Simulation summary

Q: What does PBEsol give for the (100) surface of YScAs (P4/nmm) (6.1 Å film)?
A: The surface energy is 1.35 J/m2.